Calculated properties

Q: What does HSE06 give for rhombohedral Ba₂TlSbO₆ (space group R3̄)?
A: The computed smallest direct gap is 1.614 eV.

Q: What does r²SCANh give for trigonal Nb₃TeI₇ (space group P3m1) (ε_[112̄0] = +0.8%, uniaxial)?
A: The computed smallest direct gap is 1.177 eV.

Task: estimate the vdW-DF2 result for triclinic C₄H₁₀N₄Te₂ (space group P1̄) (4 GPa).
Answer: computed smallest direct gap 1.772 eV

Task: estimate the LDA result for rhombohedral Zn₇S₅SeTe (space group R3m).
Answer: computed smallest direct gap 0.282 eV